Computed values

compound, symmetry, functional, onset of direct absorption at 1 per μm [eV], computed onset above band gap [eV], onset of direct absorption at 10 per μm [eV], direct absorption at 589 nm [per μm], efficiency of an ideal solar cell 0.5 μm thick by direct absorption [%]
CsKNpO4, "I4mm, no. 107", r2SCAN shifted to the HSE06 gap, 4.32, 0.86, 4.39, 0.00, 0.0
Cs2KCmF6, "P-1, no. 2", r2SCAN shifted to the HSE06 gap, 7.65, 1.63, 7.83, 0.00, 0.0
BaCuSF, P4/nmm, r2SCAN shifted to the HSE06 gap, 2.96, 0.20, 3.60, 0.00, 5.0
Na4CdZnSi4O12, "C2, no. 5", r2SCAN shifted to the HSE06 gap, 5.53, 0.28, 6.50, 0.00, 0.0
BaBi2F8, "C2/m, no. 12", r2SCAN shifted to the HSE06 gap + spin-orbit coupling, 5.07, 0.09, 5.39, 0.00, 0.0
CaBi2HfO6, "R3, no. 146", r2SCAN shifted to the HSE06 gap, 4.37, 0.08, 4.42, 0.00, 0.0
YCo(CN)6, P63/mmc, r2SCAN shifted to the HSE06 gap, 6.39, 0.30, 6.54, 0.00, 0.0
mazorite (Ba3(PO4)2), -, r2SCAN shifted to the HSE06 gap, 7.38, 0.38, 7.55, 0.00, 0.0